Computed values

La3V2N6 in I4/mmm, r2SCAN structure
functional: r2SCAN + SOC + Boltzmann transport with a constant mean free path
remark: the same calculation in r2SCAN missed its lab check; so anisotropic that a polycrystal's value can lie far from the mean
ordinary Hall coefficient R0 at 295 K in a weak field parallel to a (negative for electron-like carriers): -20.4 ×10⁻¹⁰ m³/C
ordinary weak-field Hall coefficient at 295 K with the field along the c axis (negative for electron-like carriers): -6.25 ×10⁻¹⁰ m³/C
ordinary Hall effect (OHE) coefficient averaged over orientations at 295 K (weak field, negative for electrons): -15.7 ×10⁻¹⁰ m³/C

BaAuSn₃ in #107, geometry optimized at the r²SCAN level
functional: r2SCAN + SOC + Boltzmann transport with a constant mean free path
remark: the same calculation in r2SCAN missed its lab check; so anisotropic that a polycrystal's value can lie far from the mean
ordinary Hall coefficient R0 at 295 K in a weak field parallel to a (negative for electron-like carriers): 14.5 ×10⁻¹⁰ m³/C
ordinary weak-field Hall coefficient at 295 K with the field along the c axis (negative for electron-like carriers): 8.78 ×10⁻¹⁰ m³/C
ordinary Hall effect (OHE) coefficient averaged over orientations at 295 K (weak field, negative for electrons): 12.6 ×10⁻¹⁰ m³/C

HfSiTe in #129, geometry optimized at the r²SCAN level
functional: r2SCAN + SOC + Boltzmann transport with a constant relaxation time
remark: the same calculation in r2SCAN missed its lab check on Hall coefficients for a constant mean free path; without dispersion, so weakly bound layers or chains may lie too far apart; so anisotropic that a polycrystal's value can lie far from the mean
ordinary Hall coefficient R0 at 295 K in a weak field parallel to a (negative for electron-like carriers): -1.89 ×10⁻¹⁰ m³/C
ordinary weak-field Hall coefficient at 295 K with the field along the c axis (negative for electron-like carriers): 1.10 ×10⁻¹⁰ m³/C
ordinary Hall effect (OHE) coefficient averaged over orientations at 295 K (weak field, negative for electrons): -0.895 ×10⁻¹⁰ m³/C

LiPtAl2 in Fm-3m, r2SCAN structure
functional: PBEsol + Boltzmann transport with a constant mean free path
remark: the same calculation in r2SCAN missed its lab check
low-field Hall coefficient R0 at T = 295 K: 2.27 ×10⁻¹⁰ m³/C

RuAl₆ in #63, r2SCAN-relaxed structure, b < a < c
functional: r2SCAN + Boltzmann transport with a constant mean free path
remark: this method missed its lab check; a component's sign depends on the scattering that is assumed; the bands' parts of the mean Hall coefficient nearly cancel, so unequal scattering could change even its sign; so anisotropic that a polycrystal's value can lie far from the mean
ordinary Hall coefficient R0 at 295 K in a weak field parallel to a (negative for electron-like carriers): -0.992 ×10⁻¹⁰ m³/C
initial slope dρ_H/dB of the ordinary Hall resistivity for B ∥ b at 295 K (negative if electron-like): -2.50 ×10⁻¹⁰ m³/C
ordinary weak-field Hall coefficient at 295 K with the field along the c axis (negative for electron-like carriers): 12.1 ×10⁻¹⁰ m³/C
ordinary Hall effect (OHE) coefficient averaged over orientations at 295 K (weak field, negative for electrons): 2.85 ×10⁻¹⁰ m³/C

LaIr2Si2 in I4/mmm, r2SCAN structure
functional: PBEsol + Boltzmann transport with a constant relaxation time
remark: the same calculation in r2SCAN missed its lab check on Hall coefficients for a constant mean free path; so anisotropic that a polycrystal's value can lie far from the mean
ordinary Hall coefficient R0 at 295 K in a weak field parallel to a (negative for electron-like carriers): 4.81 ×10⁻¹⁰ m³/C
ordinary weak-field Hall coefficient at 295 K with the field along the c axis (negative for electron-like carriers): 4.05 ×10⁻¹⁰ m³/C
ordinary Hall effect (OHE) coefficient averaged over orientations at 295 K (weak field, negative for electrons): 4.56 ×10⁻¹⁰ m³/C

TiOsGe in #46, r²SCAN geometry, c < a < b setting
functional: LAK + Boltzmann transport with a constant mean free path
remark: the same calculation in r2SCAN missed its lab check; the mean Hall coefficient's sign depends on the scattering that is assumed; so anisotropic that a polycrystal's value can lie far from the mean
ordinary Hall coefficient R0 at 295 K in a weak field parallel to a (negative for electron-like carriers): -2.32 ×10⁻¹⁰ m³/C
initial slope dρ_H/dB of the ordinary Hall resistivity for B ∥ b at 295 K (negative if electron-like): 11.6 ×10⁻¹⁰ m³/C
ordinary weak-field Hall coefficient at 295 K with the field along the c axis (negative for electron-like carriers): -7.93 ×10⁻¹⁰ m³/C
ordinary Hall effect (OHE) coefficient averaged over orientations at 295 K (weak field, negative for electrons): 0.438 ×10⁻¹⁰ m³/C

hcp Ru in P63/mmc, r2SCAN structure
functional: LAK + Boltzmann transport with a constant relaxation time
remark: the same calculation in r2SCAN missed its lab check on Hall coefficients for a constant mean free path
ordinary Hall coefficient R0 at 295 K in a weak field parallel to a (negative for electron-like carriers): 0.969 ×10⁻¹⁰ m³/C
ordinary weak-field Hall coefficient at 295 K with the field along the c axis (negative for electron-like carriers): 0.845 ×10⁻¹⁰ m³/C
ordinary Hall effect (OHE) coefficient averaged over orientations at 295 K (weak field, negative for electrons): 0.928 ×10⁻¹⁰ m³/C

SrAu₂Al₂ in #129, geometry optimized at the r²SCAN level
functional: LAK + Boltzmann transport with a constant relaxation time
remark: the same calculation in r2SCAN missed its lab check on Hall coefficients for a constant mean free path; the mean Hall coefficient's sign depends on the scattering that is assumed; so anisotropic that a polycrystal's value can lie far from the mean
ordinary Hall coefficient R0 at 295 K in a weak field parallel to a (negative for electron-like carriers): -1.69 ×10⁻¹⁰ m³/C
ordinary weak-field Hall coefficient at 295 K with the field along the c axis (negative for electron-like carriers): -0.122 ×10⁻¹⁰ m³/C
ordinary Hall effect (OHE) coefficient averaged over orientations at 295 K (weak field, negative for electrons): -1.17 ×10⁻¹⁰ m³/C

Ag₃BO₃ in #155, geometry optimized at the r²SCAN level
functional: LAK + Boltzmann transport with a constant mean free path
remark: the same calculation in r2SCAN missed its lab check; its Fermi surface is small, so slight doping could change this greatly; the lattice has imaginary phonons at 295 K in one or more functionals; a component's sign depends on the scattering that is assumed
ordinary Hall coefficient R0 at 295 K in a weak field parallel to a (negative for electron-like carriers): 11.0 ×10⁻¹⁰ m³/C
ordinary weak-field Hall coefficient at 295 K with the field along the c axis (negative for electron-like carriers): -115 ×10⁻¹⁰ m³/C
ordinary Hall effect (OHE) coefficient averaged over orientations at 295 K (weak field, negative for electrons): -31.0 ×10⁻¹⁰ m³/C

TaSe₃ in #11, r2SCAN-relaxed structure, b < a < c
functional: r2SCAN + Boltzmann transport with a constant mean free path
remark: this method missed its lab check; without dispersion, so weakly bound layers or chains may lie too far apart; the mean Hall coefficient's sign depends on the scattering that is assumed; so anisotropic that a polycrystal's value can lie far from the mean
ordinary Hall effect (OHE) coefficient averaged over orientations at 295 K (weak field, negative for electrons): 54.8 ×10⁻¹⁰ m³/C

D0a NbPt₃, at the r2SCAN equilibrium geometry, lattice constants ordered a < c < b
functional: r2SCAN + Boltzmann transport with a constant mean free path
remark: this method missed its lab check; so anisotropic that a polycrystal's value can lie far from the mean
ordinary Hall coefficient R0 at 295 K in a weak field parallel to a (negative for electron-like carriers): 2.12 ×10⁻¹⁰ m³/C
initial slope dρ_H/dB of the ordinary Hall resistivity for B ∥ b at 295 K (negative if electron-like): 5.15 ×10⁻¹⁰ m³/C
ordinary weak-field Hall coefficient at 295 K with the field along the c axis (negative for electron-like carriers): 1.82 ×10⁻¹⁰ m³/C
ordinary Hall effect (OHE) coefficient averaged over orientations at 295 K (weak field, negative for electrons): 3.03 ×10⁻¹⁰ m³/C